{"compound": "Na2Lu3(TeO3)4I3", "space_group": "P2/c", "method": "r²SCAN", "E(VB) − E(VB−1) [eV]": 0.00}
{"compound": "Tl2InPaCl8 (thallium indium protactinium chloride)", "space_group": "P2/m", "method": "r2SCAN+rVV10", "Tl 6s electron count per atom (filled states)": 1.9, "VBM-referenced center of mass of the occupied Tl 6s partial DOS [eV]": -3.49, "Tl 6p electron count per atom (filled states)": 0.7, "In 5s electron count per atom (filled states)": 1.9, "VBM-referenced center of mass of the occupied In 5s partial DOS [eV]": -1.96, "In 5p electron count per atom (filled states)": 0.7}
{"compound": "NdRh3B (neodymium rhodium boride)", "space_group": "Pm-3m", "method": "r²SCAN", "free-carrier plasma energy without interband screening [eV]": 3.75, "lowest plasmon energy [eV]": 7.56, "solar-weighted absorptance of an optically thick sample [%]": 49, "visible light transmission (VLT) through a 10 nm film [%]": 17, "mean imaginary part of the interband dielectric function from 800 to 2500 nm": 14}
{"compound": "BaPdGe2Si", "space_group": "I4mm", "method": "r²SCAN", "volume per atom [A^3/atom]": 21.1}
{"compound": "HfZr5Al2", "space_group": "Pbam", "method": "r²SCAN", "C11 [GPa]": 201, "C12 [GPa]": 35.4, "C13 [GPa]": 77.2, "C22 [GPa]": 200, "C23 [GPa]": 76.9, "C33 [GPa]": 158}
{"compound": "PdC10N2H8Br2Cl2", "space_group": "P-1", "method": "r2SCAN+rVV10", "shortest H–C distance [Å]": 1.08, "shortest N–C distance [Å]": 1.34, "smallest carbon–carbon separation d_min [Å]": 1.38, "shortest C–Br distance [Å]": 1.88, "shortest N–Pd distance [Å]": 2.02, "shortest Pd–Cl distance [Å]": 2.31}
{"compound": "Sc-Au compound ScAu5", "space_group": "C2/m", "method": "r²SCAN", "ρλ along the worst axis [×10⁻¹⁶ Ω m²]": 15.4}
{"compound": "tetragonal V5Si3", "method": "r²SCAN", "mean Bader charge on vanadium atoms [e]": 0.77, "mean Bader charge on silicon atoms [e]": -1.28}
{"compound": "Hf3Ti2As3", "space_group": "P63/mcm", "method": "r²SCAN", "volume-normalised absorption cross-section of a small spherical particle in water over 400–700 nm [μm²/μm³]": 16, "volume-normalised absorption cross-section of a small spherical particle in water over 700–1350 nm [μm²/μm³]": 5.1}
{"compound": "LiSr2Be(B2O5)(BO3)", "space_group": "P21/c", "method": "r2SCAN shifted to the HSE06 gap", "photon energy at which the direct absorption coefficient reaches 1 μm⁻¹ [eV]": 7.28, "computed excess of the optical onset over the energy gap [eV]": 0.70, "photon energy at which the direct absorption coefficient reaches 10 μm⁻¹ [eV]": 8.39, "linear absorption coefficient (direct transitions, 589 nm) [per μm]": 0.00, "ideal solar cell efficiency for a 0.5 μm thick absorber with direct absorption only [%]": 0.0}
{"compound": "Zr5Ge2Si2", "space_group": "Cmce", "method": "r²SCAN", "average volume of zirconium atoms by Bader partitioning [Å³]": 15.4, "average volume of germanium atoms by Bader partitioning [Å³]": 26.1, "average volume of silicon atoms by Bader partitioning [Å³]": 22.1}
{"compound": "TaNbB3", "space_group": "Cmcm", "method": "r²SCAN", "density of states at the Fermi energy [per eV per atom]": 0.26}